| Compound | Symmetry | Functional | Remark | Heat of formation [eV/atom] | measured |
|---|---|---|---|---|---|
| Ca2SnMg2Se5 | I4mm | HSE06 | doubtful: it includes the strain energy of another functional's geometry | -1.46 | - |
| Pb₂BiI | #166 | HSE06 | - | -0.27 | - |
| TiNi₃SiGe | #187 | rSCAN | - | -0.21 | - |
| CSe₂ | #167 | LDA | doubtful: it includes the strain energy of another functional's geometry | 0.89 | - |
| ZnGeSe | #156 | LDA | - | -0.07 | - |
| Rh₂CoGe | #139 | PBEsol | - | -0.27 | - |
| SrPbCl₆ | #148 | HSE06 | doubtful: it includes the strain energy of another functional's geometry | -1.34 | - |
| RuNiSi | P4/nmm | TPSS | doubtful: it includes the strain energy of another functional's geometry | -0.43 | - |
| Ni₃P | #182 | r2SCAN | - | -0.15 | Ni3P (I-4): formation enthalpy = -50.2 kcal/mol, or -0.544 eV/atom (298 K) |
| IrPtNi2Al4 | I4mm | SCAN | doubtful: it includes the strain energy of another functional's geometry | -1.00 | - |
| In₂AlP₃ | #8 | SevenNet-0 (machine-learned potential) | - | -0.34 | - |
| Cr₄MoN₃ | #194 | PBEsol | not the ground state; doubtful | -0.37 | - |
| CdInSbTe | #160 | SevenNet-0+D3(BJ) (machine-learned potential) | - | -0.19 | - |
| NiGeO₂ | #1 | AM05 | doubtful: it includes the strain energy of another functional's geometry | -0.88 | - |
| CuNbO₃ | #14 | MACE-MPA-0+D3(BJ) (machine-learned potential) | - | -1.94 | - |
| Pb₂CdS₃ | #71 | LAK | doubtful: it includes the strain energy of another functional's geometry | -0.74 | - |